With r²SCAN, we obtain for TiAuAl2 (P4/mmm) a density of states within about 0.4 eV of the Fermi energy of 0.446 states/eV per atom.
Calculations on HfIn2 (P4/mmm) with r2SCAN+D3(BJ) yield a density of states within about 0.4 eV of the Fermi energy of 0.642 states/eV per atom.